clinopyroxene CaFeGe2O6 | r2SCAN+U | elastic constant C44: 51.5 GPa | elastic constant C55: 36.6 GPa | elastic constant C66: 24.5 GPa | elastic constant C15: 12.3 GPa | elastic constant C25: 2.5 GPa | elastic constant C35: 12.6 GPa
(H3O)2C2O2N8 (C2/m) | r2SCAN+rVV10 | average QTAIM charge of C: 1.07 e | average QTAIM charge of H: 0.68 e | average QTAIM charge of O: -0.97 e | average QTAIM charge of N: -0.29 e
CaGe3Br8 (R-3m) | r2SCAN+rVV10 | Ge quadrupolar coupling constant CQ (absolute value): 3.74 MHz | highest Ge NQR frequency: 0.623 MHz
Y5CoRh4 (P4/mmm, No. 123) | r2SCAN meta-GGA | average QTAIM charge of Y: 1.58 e | average QTAIM charge of Co: -1.35 e | average QTAIM charge of Rh: -1.63 e
Co2Pt (Cmcm) | r2SCAN meta-GGA | σ_abs/V for a small spherical nanoparticle in water at λ = 400–700 nm: 11 μm²/μm³ | σ_abs/V for a small spherical nanoparticle in water at λ = 700–1350 nm: 3.1 μm²/μm³
W2IrPt (Pmmm, No. 47) | r2SCAN meta-GGA | mean atomic volume: 15.1 Å³ per atom
SrMo6Se4S4 (P1, No. 1) | r2SCAN meta-GGA | mean atomic volume: 20.6 Å³ per atom
CaSnP4O12 (C2/c) | r2SCAN shifted to the HSE06 gap | real part of the refractive index at 589 nm with the electric field 59° off the a axis: 1.65 | refractive index at 589 nm for light polarized along b: 1.66 | principal index of refraction at λ = 589 nm with vibration direction 28° from c: 1.69